Task: estimate the r2SCAN result for the (112) surface of Y2Ni4ZnSi3 in P-4m2 (no spin).
Answer: work function 4.06 eV

Task: estimate the r²SCAN+rVV10 result for the (103) La$_5$Sb$_4$Te surface in Immm.
Answer: work function 3.41 eV

Q: What does PBEsol give for the (101) Y$_4$Pd$_3$Ga$_{16}$ surface in P4/mmm?
A: The work function is 4.15 eV.

Task: estimate the r2SCAN result for the (10-10) surface of BaSn3 in P63/mmc.
Answer: work function 2.57 eV

Task: estimate the r2SCAN result for the (310) Zr$_3$Hg surface in Pm-3n.
Answer: work function 3.63 eV

Task: estimate the r2SCAN result for the (061) W$_3$B$_2$ surface in Cmmm.
Answer: work function 4.88 eV

Q: What does r2SCAN give for the (103) BiSc$_3$Te$_2$ surface in Immm?
A: The work function is 3.48 eV.

Q: What does r2SCAN give for the (061) Ta$_7$Mo$_5$ surface in Cmmm?
A: The work function is 4.69 eV.

Q: What does r2SCAN give for the (103) V$_2$B surface in I4/m?
A: The work function is 4.54 eV.

Task: estimate the r2SCAN result for the (11-22) VFe$_3$Al$_2$ surface in P-3m1.
Answer: work function 4.16 eV

Q: What does r²SCAN+rVV10 give for the (201) surface of Bi5S7 in C2/m?
A: The work function is 3.97 eV.

Task: estimate the r²SCAN+rVV10 result for the (130) CsHg$_3$Bi surface in Cmcm.
Answer: work function 3.48 eV